According to PBEsol at r2SCAN's lattice, the complex formed by phosphorus replacing tellurium and chlorine replacing tellurium in zinc-blende CdTe (Cs geometry, charge q = 0) has a mean distance from P to 4 Cd neighbours (for the defect's P, 64-site cell, one k-point) of 2.509 Å and a mean distance from Cl to 3 Cd neighbours (for the defect's Cl, 64-site cell, one k-point) of 2.777 Å.